{"formula": "Ga₂SbP", "sg": "I4̄2d, No. 122", "xc": "r²SCAN", "shear modulus [GPa]": 45, "modulus of elasticity in tension [GPa]": 110}
{"formula": "La₂Rh₇", "sg": "R3̄m, No. 166", "xc": "r²SCAN", "shear modulus [GPa]": 57, "modulus of elasticity in tension [GPa]": 152}
{"formula": "HfCrSi", "sg": "Pnma", "case": "no spin", "xc": "r²SCAN", "shear modulus [GPa]": 109, "modulus of elasticity in tension [GPa]": 273}
{"formula": "Fe3CrV4O16", "sg": "P2/m", "xc": "r²SCAN+U", "shear modulus [GPa]": 58, "modulus of elasticity in tension [GPa]": 147}
{"formula": "gallium antimonate", "sg": "Cmmm, No. 65", "xc": "GGA-PBEsol", "shear modulus [GPa]": 99, "modulus of elasticity in tension [GPa]": 253}
{"formula": "Ge2Te3", "sg": "C2/m", "xc": "r²SCAN+D4", "shear modulus [GPa]": 5, "modulus of elasticity in tension [GPa]": 13}
{"formula": "Y16Mo15O48Te", "sg": "P-1", "xc": "r²SCAN+U", "shear modulus [GPa]": 65, "modulus of elasticity in tension [GPa]": 174}
{"formula": "Al2TiO5", "sg": "Cmc21", "xc": "r²SCAN+U", "shear modulus [GPa]": 103, "modulus of elasticity in tension [GPa]": 265, "experiment": "Al2TiO5 (Cmcm): Young's modulus = 13 GPa"}